DFT results

Crystal; Space group; Case; Theory; Remark; Directionally averaged κL at room temperature from the r2SCAN+U phonon BTE with one element's mass altered [W/m·K]; Largest eigenvalue of the κl tensor at room temperature (Peierls–Boltzmann equation, r2SCAN+U, mass of one species rescaled) [W/m·K]; Minimum over directions of the lattice thermal conductivity κl at room temperature from r2SCAN+U Boltzmann transport with mass substitution on one element [W/m·K]; max/min anisotropy of κ_lat at room temperature from the r2SCAN+U phonon BTE with mass substitution on one element; Average κL without isotope scattering at room temperature (r2SCAN+U BTE, one element's mass changed) [W/m·K]; a-axis lattice thermal conductivity at room temperature (BTE, r2SCAN+U, atomic mass of one element modified) [W/m·K]
Ni8Zn7MgO16; R-3m, no. 166; temperature: 300, mass of: Mg, mass: 40.1; Boltzmann equation in r²SCAN+U, with Mg's mass set to 40.1; without scattering by spins; 10.93; 11.40; 10.69; 1.07; 11.09; 10.69